Crystal  Space group  Theory  Remark  Energy of formation [eV per atom]
Al2GaInSb4  P-42m  DFT-LDA  doubtful: it includes the strain energy of another functional's geometry  -0.11
CdAgSr2  Amm2  rVV10  doubtful: it includes the strain energy of another functional's geometry  -0.33
Pb3Hg5S6Se2  P3m1  r2SCAN meta-GGA  -  -0.31
CuCsGe2  P4_2/mmc  HSE06 hybrid DFT  -  0.38
Sr2IBr3  P-4m2  DFT (PBEsol)  -  -2.17
ScGaN2  P1  TM  -  -1.01
LiSr2BiO  P4/mmm  SevenNet-0+D3(BJ) (machine-learned potential)  -  -1.62
KBaSeI  P4/mmm  DFT (PBEsol)  -  -1.75
GaB2N2P  I-4m2  DFT (PBEsol)  -  -0.40
PdSrO3  P6_3mc  HSE06 hybrid DFT  -  -1.40
Ga3AlN3As  R3m  r2SCAN meta-GGA  -  -0.47
SnGeBi2S5  R3m  DFT-LDA  doubtful: it includes the strain energy of another functional's geometry  -0.35
ZnBa4  I4/mmm  DFT-LDA  doubtful: it includes the strain energy of another functional's geometry  -0.04
La2Ga2TeSe3  Pm  PET-OMAD-S (machine-learned potential)  -  -1.27
Rb2CN2  C2/m  PET-MAD-S 1.6 (machine-learned potential)  -  -0.60
GaCa2IO6  R3  LAK  doubtful: it includes the strain energy of another functional's geometry  -2.04
CdCo3Ge2  P6/mmm  MACE-MPA-0 (machine-learned potential)  -  -0.09
ZnPb3Se4  I-42m  SevenNet-0 (machine-learned potential)  -  -0.50
TaBiSnBaO6  Cm  DFT (PBEsol)  -  -2.20
AlZnMg  F-43m  HSE06 hybrid DFT  -  0.03
SrAg4Sb2  R-3m  HSE06 hybrid DFT  -  -0.39
Mo4Si3Ge  C2/m  HSE06 hybrid DFT  doubtful: it includes the strain energy of another functional's geometry  -0.12
Al5P2As2Sb  Imm2  DFT (PBEsol)  -  -0.40
Ni2As  P4/nmm  PET-OMat-S (machine-learned potential)  -  -0.22
Gd2Si2O7  C2/m  HSE06 hybrid DFT  -  -3.31
LiNaSeO4  F-43m  RPA@r²SCAN  -  -1.40
CaY2O4  Cmcm  MACE-MPA-0+D3(BJ) (machine-learned potential)  -  -3.56
Mg2SrP2  I4/mmm  TM  -  -0.88
CaGe2Ir2  I4/mmm  DFT (PBEsol)  -  -0.47
Mg2BN2Br  C2/c  SCAN+rVV10  -  -1.38
AgBO2  C2/c  HSE06 hybrid DFT  doubtful: it includes the strain energy of another functional's geometry  -1.60
CaMg2Ga4  I4/mmm  DFT-LDA  doubtful: it includes the strain energy of another functional's geometry  -0.28